Calculated properties

According to r2SCAN+D3(BJ)-ATM, rhombohedral Ga$_5$N$_2$As$_3$ [R3m] (at 6 GPa) has an average volume per atom of 17 Å³ per atom.

According to HSE06, tetragonal ordered HfTa$_{0.5}$Nb$_{0.5}$Ge [P-4m2] has a single-crystal elastic constant C33 of 346.8 GPa, a single-crystal elastic constant C44 of 95.45 GPa and a Voigt-Reuss-Hill Poisson ratio ν$_{VRH}$ of 0.297.

At the r2SCAN level, hexagonal InV$_2$N [P6$_3$/mmc] shows a computed E$_{gap}$ of 0.0 eV.

At the HSE12s level, SnGeSi8C2 [Cm] shows a computed E$_{gap}$ of 0.0 eV.

According to Tersoff (force field), SiGe [P63mc] has an average volume per atom of 21 Å³ per atom.

At the HISS level, KSeO4 [P-1] shows an average volume per atom of 18 Å³ per atom.

At the HSE06 level, tetragonal SnNi$_6$Hf [P4/mmm] shows a DOS within ~0.2 eV of E$_F$ of 0.175 states/eV per atom.

At the SevenNet-l3i5 (machine-learned potential) level, trigonal Mo$_2$TaSiC$_4$ [P3m1] (remark: doubtful: it relaxed to a cell whose proportions differ from the given one's by over 8%) shows a lowest zone-center optical phonon frequency (negative if imaginary) of 63.02 1/cm.